[r²SCAN] Al7Si2Ti3 (space group Immm, orthorhombic): atomic volume = 15.1 Å³/atom
[r²SCAN+rVV10] AuCsSn15Te15 (space group P1, triclinic): atomic volume = 32.3 Å³/atom